DFT results

PET-OMAD-S (machine-learned potential) gives TiNb$_{2}$N$_{3}$ (space group Cmcm, orthorhombic) a formation energy from the elements of -1.53 eV per atom. DFT (PBE) gives v$_\text{Ga}^{×}$ in wurtzite gallium mononitride (36 atoms per supercell) an average outward relaxation of the first-neighbor shell around the defect of 0.198 Å and a largest displacement of a host atom of 0.214 Å. PET-OMAD-S (machine-learned potential) predicts that Ag$_{4}$AuCuSn$_{6}$ (space group R$\bar{3}$, rhombohedral) has a compression modulus of 73 GPa. DFT (PBE) predicts that the (100) surface of SnSi2C3 (space group Imm2) (6.5 Å film) has a CBM depth below vacuum of 4.69 eV.